When WY<sub>6</sub>O<sub>12</sub> (space group R-3) (+2% uniaxial strain along [0001], other dimensions held) is calculated with DFT-HSE06, the calculated lowest direct bandgap is 4.753 eV, the E(ε) − E(0) is 4.018 meV atom⁻¹ and the uniaxial normal stress (compression negative) is 4.947 GPa.
When C<sub>6</sub>Al<sub>2</sub>Cl<sub>10</sub>N<sub>2</sub>S<sub>4</sub> (space group P-1) (at 2 GPa) is calculated with HSE06+D3(BJ), the calculated lowest direct bandgap is 1.526 eV.